Simulation summary

gaseous InMe3(NCMe) (name: (acetonitrile)trimethylindium) was studied in ωB97X-D3(BJ), where its charge on the In atom from Hirshfeld population analysis (HPA) equals 0.51 e, its charge per CH3 ligand (Hirshfeld) equals -0.24 e and its Hirshfeld charge on the acetonitrile ligand equals 0.19 e.

Within ωB97X-D3(BJ), gaseous InMe2(NC4H8)⁻ (doublet, anion of: dimethyl(pyrrolidino)indium) is found to have a charge on the In atom from Hirshfeld population analysis (HPA) of 0.16 e, a charge per CH3 ligand (Hirshfeld) of -0.34 e, a Hirshfeld charge on the pyrrolidino ligand of -0.48 e, a Hirshfeld Nα − Nβ for the In atom of 0.71, a Hirshfeld spin population of each methyl group bound to the central atom of 0.1 and a Hirshfeld spin population on the pyrrolidino ligand of 0.10.